{"compound": "α-cristobalite SiO2(101) with 4.9 single silanols per nm²", "system": "band of the symmetric C-H stretch of CH3 bonded to Si (3 modes per cell) at the reacting site before the step O-SiMe3* + HfCl4 → O-HfCl3* + SiMe3Cl (earlier: SiMe3(NMe2) binds at O-H and loses NMe2 as HNMe2), 1.6 nm² cell", "method": "rev-vdW-DF2", "remark": "such values missed their lab check in r2SCAN+rVV10", "harmonic vibrational frequency (intensity-weighted average) [cm⁻¹]": 2931}